Simulation summary

Formula & Symmetry & Functional & Result & expt. \\
\hline
Na2TiPoO6 & R-3, No. 148 & r2SCAN meta-GGA & magnetic moment 0.00 μB/atom & - \\
lithium thallium lutetium fluoride (LiTl2LuF6) & Fm-3m, No. 225 & HSE06 hybrid DFT & calculated E_gap 5.61 eV & - \\
gadolinium ruthenium oxide (Gd5Ru2O12) & C2/m, No. 12 & r2SCAN meta-GGA & current spin polarization along the optimal direction 0.0 %; maximum altermagnetic spin splitting 0.00 eV; average AM spin splitting 0.000 eV & - \\
Al2S3 & Cc & r2SCAN meta-GGA & calculated E_gap 3.42 eV & Al2S3 (wurtzite): band gap 4.1 eV (298 K) \\